rMS-RPBEl predicts that trigonal CrSeBr (chromium selenide bromide) in P3m1 has a direction-averaged hole mass mh (harmonic mean) of 1.003 m_0 and a largest single-site spin moment (m_max) of 3.167 μB.
r2SCAN+rVV10 gives triclinic Sn8Se5S3 in P1 a direction-averaged hole mass mh (harmonic mean) of 0.273 m_0 and an alloy formation enthalpy from the Cmc21 parent compounds SnS and SnSe of 5.103 meV/atom.
SCAN+rVV10 gives orthorhombic potassium platinum antimonide (K2PtSb2) in Cmcm (remark: doubtful) a direction-averaged hole mass mh (harmonic mean) of 1.623 m_0.
r²SCAN gives monoclinic AlIn4P2Sb3 in Cm (remark: doubtful: the gap is so narrow that the bands may be inverted) a direction-averaged hole mass mh (harmonic mean) of 0.286 m_0.